{"compound": "formation of SiF4 and Ga(OH)3(H2O) from HF and SiF3(OGa(OH)2(H2O)) in an aqueous medium", "system": "1 M in pure H2O, no dissociation, no explicit solvent waters", "method": "r2SCAN-D4/SMD//B3LYP-D4", "remark": "checked against only a few measurements; the continuum hydrates HF too weakly", "reaction free energy at 25 °C [kJ mol⁻¹]": 5.5}
{"compound": "reaction of H2O with Zr(OH)(OSiH3)3 in water to give SiH3(OH) and Zr(OH)2(OSiH3)2", "system": "1 M in pure H2O, no dissociation, no explicit solvent waters", "method": "DLPNO-CCSD(T)/CBS//B3LYP-D4 plus ωB97M-V/SMD solvation", "remark": "checked against only a few measurements", "reaction free energy at 25 °C [kJ mol⁻¹]": 22.2}
{"compound": "reaction of H2O2 with Hf(OH)3(NH2) in water to give NH3 and Hf(OH)3(OOH)", "system": "1 M in pure H2O, no dissociation, no explicit solvent waters", "method": "ωB97M-V/C-PCM//B3LYP-D4", "remark": "checked against only a few measurements", "reaction free energy at 25 °C [kJ mol⁻¹]": -73.5}
{"compound": "reaction of SiH(NH2)2(SiH3) with H2O2 in water to give SiH(NH2)2(OSiH3) and H2O", "system": "1 M in pure H2O, no dissociation, no explicit solvent waters", "method": "ωB97M-V/SMD//B3LYP-D4", "remark": "checked against only a few measurements", "reaction free energy at 25 °C [kJ mol⁻¹]": -544.5, "electronic energy difference ΔEel (products minus reactants) [kJ mol⁻¹]": -563.5}
{"compound": "the aqueous reaction SiF3(Si(GeH3)3) + H2O2 → SiF3(OSi(GeH3)3) + H2O", "system": "undissociated molecules at 1 mol/L in pure water, no explicit solvent", "method": "LC-ωPBE-D3(BJ)/SMD//B3LYP-D4", "remark": "checked against only a few measurements", "reaction free energy at 25 °C [kJ mol⁻¹]": -489.6}
{"compound": "the aqueous reaction H2O2 + SiF(OH)2(CH2SiH3) → H2O + SiF(OH)2(OCH2SiH3)", "system": "undissociated molecules at 1 mol/L in pure water, no explicit solvent", "method": "DLPNO-CCSD(T)/CBS//B3LYP-D4 plus ωB97M-V/SMD solvation", "remark": "checked against only a few measurements", "reaction free energy at 25 °C [kJ mol⁻¹]": -308.5}
{"compound": "the aqueous reaction CH3C(O)OOH + SiF3(SiH(SiH3)2) → CH3COOH + SiF3(OSiH(SiH3)2)", "system": "undissociated molecules at 1 mol/L in pure water, no explicit solvent", "method": "LC-ωPBE-D3(BJ)/SMD//B3LYP-D4", "remark": "checked against only a few measurements", "reaction free energy at 25 °C [kJ mol⁻¹]": -504.8}
{"compound": "the aqueous reaction HOCl + GeH2(OH)(SiH3) → HCl + GeH2(OH)(OSiH3)", "system": "undissociated molecules at 1 mol/L in pure water, no explicit solvent", "method": "PBE0-D3(BJ)/SMD//B3LYP-D4", "remark": "checked against only a few measurements", "reaction free energy at 25 °C [kJ mol⁻¹]": -346.5}
{"compound": "reaction between H3PO4 and Si(OH)2(CH2OH)(OSiH3) in aqueous solution giving Si(OH)2(CH2OH)(OP(O)(OH)2) and SiH3(OH)", "system": "1 M in pure H2O, no dissociation, no explicit solvent waters", "method": "DLPNO-CCSD(T)/CBS//B3LYP-D4 plus ωB97M-V/SMD solvation", "remark": "checked against only a few measurements", "reaction free energy at 25 °C [kJ mol⁻¹]": 0.5}
{"compound": "reaction of NH2OH with GeH(SiH3)3 in water to give GeH(ONH2)(SiH3)2 and SiH4", "system": "1 M in pure H2O, no dissociation, no explicit solvent waters", "method": "r2SCAN-D4/SMD//B3LYP-D4", "remark": "checked against only a few measurements", "reaction free energy at 25 °C [kJ mol⁻¹]": 14.3}
{"compound": "reaction of CH3C(O)OOH with Si(OH)3(SiH2F) in water to give CH3COOH and Si(OH)3(OSiH2F)", "system": "1 M in pure H2O, no dissociation, no explicit solvent waters", "method": "ωB97M-V/SMD//B3LYP-D4", "remark": "checked against only a few measurements", "reaction free energy at 25 °C [kJ mol⁻¹]": -585.5, "electronic energy difference ΔEel (products minus reactants) [kJ mol⁻¹]": -595.0}
{"compound": "reaction of SiF3(SiH2CH3) with H2O in water to give SiH3(CH3) and SiF3(OH)", "system": "1 M in pure H2O, no dissociation, no explicit solvent waters", "method": "ωB97M-V/C-PCM//B3LYP-D4", "remark": "checked against only a few measurements", "reaction free energy at 25 °C [kJ mol⁻¹]": -123.6}
{"compound": "the aqueous reaction HOCl + H16Si10 (SMILES [SiH2]1[SiH]2[SiH2][SiH]3[SiH2][SiH]1[SiH2][SiH]([SiH2]2)[SiH2]3) → HCl + H16OSi10 (SMILES O[Si]12[SiH2][SiH]3[SiH2][SiH]([SiH2][SiH]([SiH2]3)[SiH2]1)[SiH2]2)", "system": "undissociated molecules at 1 mol/L in pure water, no explicit solvent", "method": "ωB97M-V/C-PCM//B3LYP-D4", "remark": "checked against only a few measurements", "reaction free energy at 25 °C [kJ mol⁻¹]": -310.3}
{"compound": "reaction of HF with SiF3(SiH2PH2) in water to give SiF4 and SiH3(PH2)", "system": "1 M in pure H2O, no dissociation, no explicit solvent waters", "method": "LC-ωPBE-D3(BJ)/SMD//B3LYP-D4", "remark": "checked against only a few measurements; the continuum hydrates HF too weakly", "reaction free energy at 25 °C [kJ mol⁻¹]": -114.5}
{"compound": "solution-phase reaction HF + Al(OH)2(NHAlF2(H2O))(H2O) → Al(OH)2(NH2)(H2O) + AlF3(H2O) (H2O solvent)", "system": "1 M in pure H2O, no dissociation, no explicit solvent waters", "method": "r2SCAN-D4/SMD//B3LYP-D4", "remark": "checked against only a few measurements; the continuum hydrates HF too weakly", "reaction free energy at 25 °C [kJ mol⁻¹]": -81.9}
{"compound": "reaction of H2O2 with Cd(OH)(TeH)(H2O)2 in water to give H2O and Cd(OH)(OTeH)(H2O)2", "system": "1 M in pure H2O, no dissociation, no explicit solvent waters", "method": "DLPNO-CCSD(T)/CBS//B3LYP-D4 plus ωB97M-V/SMD solvation", "remark": "checked against only a few measurements", "reaction free energy at 25 °C [kJ mol⁻¹]": -167.6}